Formula & Symmetry & Functional & Electronic DOS in a window of about ±0.4 eV centered on the Fermi energy [states/eV per atom] \\
\hline
WIr₂Ga & P4/mmm, #123 & DFT (PBEsol) & 0.380 \\